Computed values

hydroxylated α-Al2O3(0001), with 15.3 bridging OH per nm², surface Al atom (bonded to 6 O, and to Al of the adsorbate; 3.1 Å below the adsorbate-free surface's top heavy atom) beside the adsorbed product of the step O-H* + (O)2AlCl* → (O)3Al* + HCl (earlier: AlCl3 monomer binds at O-H and loses Cl as HCl, then the grafted group loses Cl as HCl to another O-H), coverage 0.73 per nm² by r²SCAN on r²SCAN+rVV10 geometries (remark: the product may have lower forms) → Bader charge of Al (ground state) 2.51 e, Bader charge of Al (with the core hole, counting its charge) 2.96 e